With LAK ΔSCF on r²SCAN geometries, we obtain for an Al atom (bonded to 4 O at 1.85 to 1.99 Å; 1.6 Å from the defect's centre; 3.1 Å into the amorphous Al2O3 from the electrode's outer plane) at an O vacancy (2.0 Å into the amorphous Al2O3 from the electrode's outer plane) in a stack of amorphous Al2O3 between TaN(001) electrodes with 4.8 more O per nm² (remark: atoms' shifts narrowly missed their lab check; one small model of the interface; the stack has a lower, rebuilt form; a lower structure may be missing; the shift's zero is unsure by a few tenths of an eV; the frozen core made Al's shifts 12% off in test molecules) an Al 2p binding energy shift with respect to the average in defect-free amorphous Al2O3 at 3–5.5 Å from the metal of -1.52 eV.
Calculations on shandite-type Ni3Sn2S2 (space group R-3m) (r2SCAN structure) with HSE06 + Boltzmann transport with a constant mean free path (remark: not checked against measurements) yield a transverse ordinary magnetoresistance Δρ/ρ_0 (three-axis mean, B × mean free path = 100 T·nm) of 1.4 %, a transverse ordinary magnetoresistance Δρ/ρ_0 (three-axis mean, B × mean free path = 1000 T·nm) of 47 %, an orbital Δρ/ρ (B ∥ I, three-axis average, Bℓ = 100 T nm) of 1.1 % and an orbital Δρ/ρ (B ∥ I, three-axis average, Bℓ = 1000 T nm) of 26 %.
With HSE06//r²SCAN+rVV10, we obtain for HCl-covered rutile SnO2(110) (3.1 HCl/nm², initially bare) (1.29 nm² surface cell) (remark: sensitive to the slab's thickness) a vacuum level shift relative to the unmodified surface, referenced to the electrostatic potential deep in the slab of -0.02 eV.
Calculations on MeNH2 adsorbed on bare Co(0001) (associative (non-dissociative) adsorption at 1.19 nm⁻²) with RPBE (remark: the same calculation in r2SCAN+rVV10 missed its lab check) yield an E_ads (negative for stable adsorption) of -0.43 eV.